We ran r²SCAN+rVV10 on the reaction Si2H6(g) + H* → Si2H5* + H2(g) (exchange with a surface group; the molecule's Si atom gives one of its own H atoms to the leaving group, and takes the surface's) at a surface Sn atom next to Ge on H-covered Ge(001)-2×1 (2.56 nm² supercell) and found that its transition-state interatomic distance of the Si–Sn bond made in the reaction is 3.88 angstrom, its transition-state interatomic distance of the Si–H bond made in the reaction is 2.69 angstrom, its d(H–H) at the TS (bond formed) is 1.10 angstrom, its transition-state interatomic distance of the Si–H bond broken in the reaction, smaller of two values is 1.55 angstrom, its TS bond length of the longer of the two Si–H bonds that are cleaved is 1.64 angstrom and its TS bond length of the Sn–H bond that is cleaved is 1.73 angstrom.